{"formula": "Hf4InPC2", "sg": "P-6m2", "xc": "PET-MAD-S 1.6 (machine-learned potential)", "volume per atom [Å³ per atom]": 16.3}